Calculated properties

1. thermal Ru ALD on Ru(0001) (Ru(C₆H₆)(CHD)/purge/O₂/purge/CH₃OH/purge), doses: 10 Pa for 2 s then 100 Pa for 10 s then 100 Pa for 10 s, with 5 s purges, chd: 1,3-cyclohexadiene: a mean-field microkinetic model on optB88-vdW//rev-vdW-DF2 (worse than guessing on published processes) (remark: this model missed its lab check; the model has no sink for the precursor's carbon, so any that stays limits growth; self-limited growth) net Ru growth per cycle (200 °C) 4.7 atoms/nm², net Ru growth per cycle (300 °C) 1.8 atoms/nm², net Ru growth per cycle (400 °C) 1.1 atoms/nm²